Relaxed structures from a DFT study of SiMe3(NHSiMe3) adsorbed on bare Cu(100)

They can include metastable forms and reference structures, such as a clean host or a free molecule. Learned potentials proposed many of the starting structures, and made any amorphous part.

A slab (C6Cu64H19NSi2), relaxed in r2SCAN+rVV10 with the first 32 atoms held:
92
Lattice="10.07 0 0 0 10.07 0 0 0 29" pbc="T T F"
Cu 1.259 1.259 5
Cu 3.776 1.259 5
Cu 6.294 1.259 5
Cu 8.811 1.259 5
Cu 1.259 3.776 5
Cu 3.776 3.776 5
Cu 6.294 3.776 5
Cu 8.811 3.776 5
Cu 1.259 6.294 5
Cu 3.776 6.294 5
Cu 6.294 6.294 5
Cu 8.811 6.294 5
Cu 1.259 8.811 5
Cu 3.776 8.811 5
Cu 6.294 8.811 5
Cu 8.811 8.811 5
Cu 0 0 6.78
Cu 2.518 0 6.78
Cu 5.035 0 6.78
Cu 7.553 0 6.78
Cu 0 2.518 6.78
Cu 2.518 2.518 6.78
Cu 5.035 2.518 6.78
Cu 7.553 2.518 6.78
Cu 0 5.035 6.78
Cu 2.518 5.035 6.78
Cu 5.035 5.035 6.78
Cu 7.553 5.035 6.78
Cu 0 7.553 6.78
Cu 2.518 7.553 6.78
Cu 5.035 7.553 6.78
Cu 7.553 7.553 6.78
Cu 1.261 1.259 8.582
Cu 3.774 1.259 8.581
Cu 6.294 1.26 8.575
Cu 8.81 1.258 8.574
Cu 1.257 3.776 8.578
Cu 3.777 3.774 8.575
Cu 6.293 3.778 8.574
Cu 8.811 3.777 8.579
Cu 1.257 6.294 8.574
Cu 3.779 6.295 8.571
Cu 6.295 6.293 8.574
Cu 8.811 6.295 8.577
Cu 1.261 8.813 8.577
Cu 3.776 8.813 8.576
Cu 6.295 8.808 8.573
Cu 8.81 8.811 8.573
Cu 2.515 2.528 10.322
Cu 5.035 2.522 10.311
Cu 7.55 2.519 10.309
Cu 10.067 2.513 10.31
Cu 2.527 5.037 10.301
Cu 5.033 5.036 10.314
Cu 7.547 5.035 10.312
Cu 10.068 5.038 10.312
Cu 2.519 7.546 10.306
Cu 5.037 7.55 10.31
Cu 0 7.56 10.309
Cu 7.553 7.553 10.312
Cu 2.515 10.067 10.319
Cu 5.046 10.066 10.301
Cu 7.553 10.069 10.31
Cu 10.065 10.067 10.309
H 3.232 0.211 12.38
H 0.717 5.045 12.42
H 9.8 2.02 12.665
H 5.337 2.408 12.738
H 2.9 3.595 13.099
C 3.062 0.106 13.465
C 0.532 5.11 13.506
H 9.559 5.406 13.639
H 2.004 9.935 13.606
C 9.727 2.187 13.75
C 5.293 2.154 13.808
N 2.517 3.02 13.843
H 3.657 9.32 13.797
H 1.169 5.914 13.884
H 5.985 1.322 13.962
H 8.699 2.494 13.963
H 9.891 1.217 14.23
Si 3.549 1.708 14.31
Si 0.905 3.465 14.311
H 5.665 3.02 14.361
C 3.451 1.42 16.154
C 0.753 3.652 16.165
H 9.833 4.041 16.416
H 4.202 0.683 16.452
H 2.478 1.024 16.454
H 1.496 4.352 16.554
H 3.631 2.336 16.72
H 0.875 2.707 16.695

A slab (C6Cu64H19NSi2), relaxed in r2SCAN+rVV10 with the first 32 atoms held:
92
Lattice="10.07 0 0 0 10.07 0 0 0 29" pbc="T T F"
Cu 1.259 1.259 5
Cu 3.776 1.259 5
Cu 6.294 1.259 5
Cu 8.811 1.259 5
Cu 1.259 3.776 5
Cu 3.776 3.776 5
Cu 6.294 3.776 5
Cu 8.811 3.776 5
Cu 1.259 6.294 5
Cu 3.776 6.294 5
Cu 6.294 6.294 5
Cu 8.811 6.294 5
Cu 1.259 8.811 5
Cu 3.776 8.811 5
Cu 6.294 8.811 5
Cu 8.811 8.811 5
Cu 0 0 6.78
Cu 2.518 0 6.78
Cu 5.035 0 6.78
Cu 7.553 0 6.78
Cu 0 2.518 6.78
Cu 2.518 2.518 6.78
Cu 5.035 2.518 6.78
Cu 7.553 2.518 6.78
Cu 0 5.035 6.78
Cu 2.518 5.035 6.78
Cu 5.035 5.035 6.78
Cu 7.553 5.035 6.78
Cu 0 7.553 6.78
Cu 2.518 7.553 6.78
Cu 5.035 7.553 6.78
Cu 7.553 7.553 6.78
Cu 1.259 1.258 8.572
Cu 3.776 1.259 8.576
Cu 6.294 1.259 8.578
Cu 8.813 1.258 8.575
Cu 1.261 3.779 8.577
Cu 3.778 3.778 8.582
Cu 6.294 3.774 8.578
Cu 8.813 3.776 8.573
Cu 1.26 6.294 8.574
Cu 3.776 6.292 8.58
Cu 6.292 6.295 8.574
Cu 8.814 6.296 8.572
Cu 1.256 8.813 8.573
Cu 3.777 8.812 8.575
Cu 6.296 8.811 8.574
Cu 8.811 8.812 8.574
Cu 0.001 0.001 10.313
Cu 2.516 0.002 10.309
Cu 0.008 2.516 10.308
Cu 2.514 2.515 10.31
Cu 5.034 2.514 10.314
Cu 7.558 2.515 10.307
Cu 2.517 5.034 10.317
Cu 5.044 5.035 10.321
Cu 7.554 5.044 10.3
Cu 10.069 5.038 10.306
Cu 2.513 7.56 10.302
Cu 5.039 7.552 10.309
Cu 7.554 7.551 10.313
Cu 10.068 7.554 10.312
Cu 5.036 10.068 10.308
Cu 7.553 10.067 10.311
H 7.818 3.469 12.46
H 2.797 5.733 12.494
H 4.839 2.413 12.559
H 4.957 7.97 12.615
H 6.209 5.574 13.036
C 7.842 3.293 13.547
C 2.741 5.704 13.594
C 4.95 2.321 13.652
H 8.169 2.261 13.696
C 4.785 7.971 13.703
N 5.682 5.212 13.826
H 5.283 1.299 13.857
H 2.489 4.677 13.875
H 1.912 6.352 13.891
H 3.968 8.674 13.889
H 8.606 3.959 13.957
H 3.949 2.443 14.077
H 5.692 8.365 14.168
Si 6.156 3.608 14.288
Si 4.383 6.253 14.316
C 6.251 3.438 16.147
C 4.212 6.27 16.177
H 6.675 2.463 16.403
H 3.498 7.045 16.471
H 5.272 3.5 16.624
H 6.888 4.208 16.586
H 3.837 5.323 16.569
H 5.163 6.484 16.667

A slab (C6Cu64H19NSi2), relaxed in r2SCAN+rVV10 with the first 32 atoms held:
92
Lattice="10.07 0 0 0 10.07 0 0 0 29" pbc="T T F"
Cu 1.259 1.259 5
Cu 3.776 1.259 5
Cu 6.294 1.259 5
Cu 8.811 1.259 5
Cu 1.259 3.776 5
Cu 3.776 3.776 5
Cu 6.294 3.776 5
Cu 8.811 3.776 5
Cu 1.259 6.294 5
Cu 3.776 6.294 5
Cu 6.294 6.294 5
Cu 8.811 6.294 5
Cu 1.259 8.811 5
Cu 3.776 8.811 5
Cu 6.294 8.811 5
Cu 8.811 8.811 5
Cu 0 0 6.78
Cu 2.518 0 6.78
Cu 5.035 0 6.78
Cu 7.553 0 6.78
Cu 0 2.518 6.78
Cu 2.518 2.518 6.78
Cu 5.035 2.518 6.78
Cu 7.553 2.518 6.78
Cu 0 5.035 6.78
Cu 2.518 5.035 6.78
Cu 5.035 5.035 6.78
Cu 7.553 5.035 6.78
Cu 0 7.553 6.78
Cu 2.518 7.553 6.78
Cu 5.035 7.553 6.78
Cu 7.553 7.553 6.78
Cu 1.258 1.258 8.573
Cu 3.779 1.261 8.578
Cu 6.293 1.26 8.577
Cu 8.813 1.257 8.573
Cu 1.257 3.775 8.572
Cu 3.78 3.775 8.58
Cu 6.291 3.776 8.582
Cu 8.81 3.777 8.574
Cu 1.259 6.296 8.578
Cu 3.773 6.296 8.578
Cu 6.294 6.292 8.575
Cu 8.811 6.295 8.573
Cu 1.26 8.811 8.579
Cu 3.773 8.81 8.576
Cu 6.297 8.813 8.57
Cu 8.812 8.812 8.573
Cu 0 0.001 10.312
Cu 2.518 0.01 10.31
Cu 0.002 2.517 10.312
Cu 2.511 2.517 10.312
Cu 5.031 2.514 10.32
Cu 7.564 2.514 10.301
Cu -0.001 5.034 10.308
Cu 2.514 5.023 10.303
Cu 5.029 5.047 10.32
Cu 7.553 5.039 10.311
Cu 2.52 7.558 10.32
Cu 5.048 7.556 10.303
Cu 7.55 7.554 10.313
Cu 10.059 7.553 10.307
Cu 5.035 10.062 10.308
Cu 7.554 10.067 10.31
H 2.343 6.962 12.343
H 5.718 2.8 12.355
H 7.686 5.119 12.732
H 2.083 4.123 13.134
H 5.178 6.188 13.102
H 3.28 8.169 13.258
C 5.531 2.684 13.437
C 2.568 7.345 13.355
H 4.483 2.397 13.559
H 6.16 1.857 13.778
C 7.655 4.839 13.796
N 4.829 5.562 13.82
H 1.632 7.744 13.753
H 8.382 4.033 13.931
C 2.11 4.444 14.182
Si 5.932 4.307 14.285
H 7.993 5.708 14.367
Si 3.229 5.929 14.386
H 1.084 4.674 14.485
H 2.446 3.592 14.779
C 5.831 4.015 16.129
C 3.225 6.456 16.181
H 3.88 7.316 16.336
H 6.564 3.26 16.427
H 4.847 3.644 16.428
H 2.216 6.744 16.487
H 6.033 4.926 16.696
H 3.557 5.66 16.848

A slab (C6Cu64H19NSi2), relaxed in r2SCAN+rVV10 with the first 32 atoms held:
92
Lattice="10.07 0 0 0 10.07 0 0 0 29" pbc="T T F"
Cu 1.259 1.259 5
Cu 3.776 1.259 5
Cu 6.294 1.259 5
Cu 8.811 1.259 5
Cu 1.259 3.776 5
Cu 3.776 3.776 5
Cu 6.294 3.776 5
Cu 8.811 3.776 5
Cu 1.259 6.294 5
Cu 3.776 6.294 5
Cu 6.294 6.294 5
Cu 8.811 6.294 5
Cu 1.259 8.811 5
Cu 3.776 8.811 5
Cu 6.294 8.811 5
Cu 8.811 8.811 5
Cu 0 0 6.78
Cu 2.518 0 6.78
Cu 5.035 0 6.78
Cu 7.553 0 6.78
Cu 0 2.518 6.78
Cu 2.518 2.518 6.78
Cu 5.035 2.518 6.78
Cu 7.553 2.518 6.78
Cu 0 5.035 6.78
Cu 2.518 5.035 6.78
Cu 5.035 5.035 6.78
Cu 7.553 5.035 6.78
Cu 0 7.553 6.78
Cu 2.518 7.553 6.78
Cu 5.035 7.553 6.78
Cu 7.553 7.553 6.78
Cu 1.258 1.259 8.572
Cu 3.779 1.261 8.578
Cu 6.293 1.26 8.577
Cu 8.813 1.257 8.573
Cu 1.257 3.775 8.573
Cu 3.78 3.776 8.581
Cu 6.291 3.777 8.582
Cu 8.811 3.777 8.575
Cu 1.259 6.296 8.578
Cu 3.774 6.296 8.578
Cu 6.295 6.291 8.575
Cu 8.811 6.294 8.574
Cu 1.26 8.811 8.579
Cu 3.774 8.811 8.576
Cu 6.297 8.814 8.57
Cu 8.812 8.812 8.573
Cu 0 0.001 10.312
Cu 2.518 0.011 10.309
Cu 0.002 2.517 10.312
Cu 2.511 2.518 10.312
Cu 5.031 2.514 10.321
Cu 7.564 2.514 10.303
Cu -0.001 5.034 10.31
Cu 2.513 5.024 10.306
Cu 5.029 5.048 10.322
Cu 7.553 5.039 10.312
Cu 2.519 7.558 10.318
Cu 5.048 7.557 10.302
Cu 7.55 7.554 10.314
Cu 10.06 7.553 10.308
Cu 5.036 10.062 10.308
Cu 7.553 10.067 10.311
H 2.399 7.039 12.348
H 5.701 2.801 12.361
H 7.728 5.054 12.745
H 5.244 6.202 13.101
H 2.101 4.217 13.15
H 3.403 8.224 13.219
C 2.662 7.43 13.348
C 5.495 2.692 13.441
H 4.436 2.442 13.548
H 6.091 1.845 13.792
C 7.68 4.783 13.81
N 4.875 5.589 13.821
H 1.751 7.873 13.757
H 8.381 3.957 13.958
C 2.129 4.551 14.194
Si 5.939 4.303 14.291
H 8.037 5.646 14.378
Si 3.288 6.006 14.388
H 1.108 4.816 14.485
H 2.434 3.696 14.805
C 5.82 4.014 16.134
C 3.302 6.548 16.178
H 3.978 7.393 16.323
H 6.528 3.237 16.434
H 4.825 3.674 16.43
H 2.301 6.864 16.485
H 6.051 4.918 16.701
H 3.616 5.75 16.853

A slab (C6Cu64H19NSi2), relaxed in rev-vdW-DF2 with the first 32 atoms held:
92
Lattice="10.204 0 0 0 10.204 0 0 0 29.3857" pbc="T T F"
Cu 1.276 1.276 5.067
Cu 3.826 1.276 5.067
Cu 6.378 1.276 5.067
Cu 8.928 1.276 5.067
Cu 1.276 3.826 5.067
Cu 3.826 3.826 5.067
Cu 6.378 3.826 5.067
Cu 8.928 3.826 5.067
Cu 1.276 6.378 5.067
Cu 3.826 6.378 5.067
Cu 6.378 6.378 5.067
Cu 8.928 6.378 5.067
Cu 1.276 8.928 5.067
Cu 3.826 8.928 5.067
Cu 6.378 8.928 5.067
Cu 8.928 8.928 5.067
Cu 0 0 6.87
Cu 2.551 0 6.87
Cu 5.102 0 6.87
Cu 7.653 0 6.87
Cu 0 2.551 6.87
Cu 2.551 2.551 6.87
Cu 5.102 2.551 6.87
Cu 7.653 2.551 6.87
Cu 0 5.102 6.87
Cu 2.551 5.102 6.87
Cu 5.102 5.102 6.87
Cu 7.653 5.102 6.87
Cu 0 7.653 6.87
Cu 2.551 7.653 6.87
Cu 5.102 7.653 6.87
Cu 7.653 7.653 6.87
Cu 1.276 1.275 8.688
Cu 3.825 1.276 8.689
Cu 6.377 1.276 8.685
Cu 8.928 1.274 8.684
Cu 1.274 3.827 8.685
Cu 3.827 3.826 8.685
Cu 6.376 3.828 8.685
Cu 8.928 3.828 8.686
Cu 1.276 6.379 8.684
Cu 3.828 6.379 8.683
Cu 6.378 6.378 8.685
Cu 8.928 6.379 8.686
Cu 1.278 8.929 8.686
Cu 3.826 8.929 8.686
Cu 6.378 8.926 8.683
Cu 8.928 8.928 8.684
Cu 2.551 0 10.448
Cu 10.202 2.549 10.441
Cu 5.1 2.553 10.444
Cu 7.651 2.552 10.44
Cu 0.002 5.104 10.441
Cu 2.556 5.103 10.441
Cu 5.1 5.104 10.448
Cu 7.65 5.102 10.445
Cu 0 7.657 10.444
Cu 2.552 7.65 10.445
Cu 5.103 7.652 10.448
Cu 7.653 7.653 10.447
Cu 5.107 10.2 10.438
Cu 7.653 10.203 10.444
Cu 10.202 10.201 10.443
Cu 2.546 2.559 10.45
H 2.876 0.27 12.803
H 9.746 2.207 12.831
H 5.088 2.505 12.827
H 0.419 5.223 12.789
H 2.665 3.705 13.342
C 2.925 0.219 13.909
C 9.676 2.267 13.935
C 5.135 2.352 13.924
C 0.289 5.224 13.89
H 5.876 1.558 14.104
N 2.337 3.158 14.143
H 9.448 5.507 14.092
H 8.634 2.528 14.184
H 3.637 9.623 14.171
H 9.876 1.256 14.325
H 0.944 6.011 14.294
H 1.927 10.122 14.264
H 5.513 3.286 14.368
Si 3.446 1.891 14.606
Si 0.694 3.534 14.603
C 3.546 1.731 16.475
C 0.512 3.581 16.473
H 4.345 1.022 16.742
H 9.707 3.934 16.735
H 2.612 1.35 16.913
H 0.641 2.589 16.931
H 1.242 4.263 16.933
H 3.775 2.697 16.951

A slab (C6Cu64H19NSi2), relaxed in vdW-DF2 with the first 32 atoms held:
92
Lattice="10.6168 0 0 0 10.6168 0 0 0 30.5747" pbc="T T F"
Cu 1.327 1.327 5.272
Cu 3.981 1.327 5.272
Cu 6.636 1.327 5.272
Cu 9.289 1.327 5.272
Cu 1.327 3.981 5.272
Cu 3.981 3.981 5.272
Cu 6.636 3.981 5.272
Cu 9.289 3.981 5.272
Cu 1.327 6.636 5.272
Cu 3.981 6.636 5.272
Cu 6.636 6.636 5.272
Cu 9.289 6.636 5.272
Cu 1.327 9.289 5.272
Cu 3.981 9.289 5.272
Cu 6.636 9.289 5.272
Cu 9.289 9.289 5.272
Cu 0 0 7.148
Cu 2.655 0 7.148
Cu 5.308 0 7.148
Cu 7.963 0 7.148
Cu 0 2.655 7.148
Cu 2.655 2.655 7.148
Cu 5.308 2.655 7.148
Cu 7.963 2.655 7.148
Cu 0 5.308 7.148
Cu 2.655 5.308 7.148
Cu 5.308 5.308 7.148
Cu 7.963 5.308 7.148
Cu 0 7.963 7.148
Cu 2.655 7.963 7.148
Cu 5.308 7.963 7.148
Cu 7.963 7.963 7.148
Cu 1.327 1.326 9.034
Cu 3.98 1.327 9.035
Cu 6.635 1.326 9.031
Cu 9.289 1.325 9.032
Cu 1.326 3.984 9.031
Cu 3.983 3.983 9.031
Cu 6.635 3.985 9.032
Cu 9.288 3.983 9.032
Cu 1.328 6.638 9.032
Cu 3.983 6.639 9.032
Cu 6.636 6.637 9.034
Cu 9.289 6.638 9.033
Cu 1.329 9.289 9.034
Cu 3.981 9.289 9.034
Cu 6.637 9.286 9.032
Cu 9.289 9.289 9.033
Cu 5.307 2.656 10.846
Cu 7.959 2.655 10.847
Cu 10.614 2.652 10.843
Cu 0.002 5.312 10.845
Cu 5.313 10.612 10.847
Cu 2.655 0.001 10.855
Cu 7.962 -0.001 10.855
Cu 2.649 2.663 10.851
Cu 2.661 5.31 10.85
Cu 5.308 5.312 10.856
Cu 7.962 5.309 10.856
Cu 0 7.966 10.855
Cu 2.655 7.962 10.857
Cu 5.309 7.963 10.859
Cu 7.963 7.962 10.858
Cu -0.001 10.612 10.852
H 10.281 2.411 13.393
H 5.236 2.601 13.39
H 2.968 0.363 13.495
H 0.532 5.446 13.461
H 2.812 3.881 13.985
C 10.214 2.427 14.489
C 5.297 2.504 14.482
C 3.062 0.355 14.587
C 0.414 5.407 14.551
H 6.044 1.733 14.695
H 10.42 1.41 14.838
H 9.178 2.668 14.751
N 2.48 3.316 14.763
H 9.995 5.682 14.774
H 5.67 3.455 14.876
H 3.776 10.186 14.854
H 2.087 0.072 14.996
H 1.068 6.172 14.981
Si 3.615 2.055 15.227
Si 0.82 3.683 15.218
C 3.773 1.945 17.111
C 0.619 3.655 17.1
H 4.563 1.236 17.377
H 10.228 3.986 17.369
H 0.752 2.652 17.514
H 4.031 2.914 17.547
H 2.852 1.599 17.585
H 1.334 4.319 17.592
